Computed values

- an 8-layer stack of WS2 in AbA BcB CaC AbA BcB CaC AbA BcB stacking, sites lettered from the bottom, anions in capitals: optB86b-vdW (remark: not checked against measurements) average electrostatic potential at the atoms of layer 8 relative to those of layer 7 (layers numbered from the bottom) -64.3 mV
- multilayer MoSe₂ with 8 layers in the AbA-BcB-CaC-AbA-BcB-CaC-AbA-BcB configuration, bottom-up stacking notation, uppercase anions: optB86b-vdW (remark: not checked against measurements) average electrostatic potential at the atoms of layer 8 relative to those of layer 7 (layers numbered from the bottom) -60.2 mV
- an 8-layer stack of MoS2 in AbA BcB CaC AbA BcB CaC AbA BcB stacking, sites lettered from the bottom, anions in capitals: optB86b-vdW (remark: not checked against measurements) average electrostatic potential at the atoms of layer 8 relative to those of layer 7 (layers numbered from the bottom) -66.7 mV